First-principles data

Task: estimate the MGGAC result for a (10-10) film of Sc3Ru2NiSn3 (about 13 Å thick (on the ordered crystal's own axes)).
Answer: density of states within about 0.2 eV of the Fermi level 0.779 states/eV per atom

Q: What does MS1 give for the Pd2Ag7 (0001) surface (P-31m, #162) (20.8 Å film)?
A: The density of states within about 0.2 eV of the Fermi level is 0.322 states/eV per atom.

Task: estimate the r2SCAN result for the (001) surface of Fe3Co2 (I4/mmm) (21.1 Å film).
Answer: density of states within about 0.2 eV of the Fermi level 0.589 states/eV per atom, spin polarisation near the Fermi level -54.15 % and largest spin moment on one atom 3.178 μB

Task: estimate the HSEsol result for the PtSbSe (010) surface (Pmn21, #31) (5.2 Å film) (remark: doubtful).
Answer: density of states within about 0.2 eV of the Fermi level 0.334 states/eV per atom

Q: What does PBEsol give for the Hf6AgSb2 (10-10) surface (P-62m, #189) (20.0 Å film)?
A: The density of states within about 0.2 eV of the Fermi level is 0.828 states/eV per atom.

Task: estimate the PBEsol result for the (10-11) surface of Nb6Ni7 (R-3m) (12.4 Å film).
Answer: density of states within about 0.2 eV of the Fermi level 1.124 states/eV per atom

Q: What does PBEsol give for a (100) film of TiRhSi (about 12 Å thick, with Hf for the outermost Ti)?
A: The density of states within about 0.2 eV of the Fermi level is 0.699 states/eV per atom.

Task: estimate the HISS+SOC result for the BaCu2In (11-20) surface (R-3m, #166) (9.0 Å film).
Answer: density of states within about 0.2 eV of the Fermi level 0.507 states/eV per atom